perovskite LuLaO3
functional: GGA-PBEsol
first-shell Lu bond distance (max.): 2.220 Å

HgVLu in Fmm2, no. 42, biaxially strained by -2% in the (010) plane
functional: GGA-PBEsol
first-shell Lu bond distance (max.): 3.499 Å
strain along the (010) plane normal: 0.971 %

YLuO3 in P3m1, no. 156
functional: GGA-PBEsol
remark: doubtful
first-shell Lu bond distance (max.): 2.196 Å

M'-TaLuO4 in P2/c, no. 13, -1% [010] uniaxial strain
functional: GGA-PBEsol
first-shell Lu bond distance (max.): 2.452 Å
average strain perpendicular to the loading direction: 0.222 %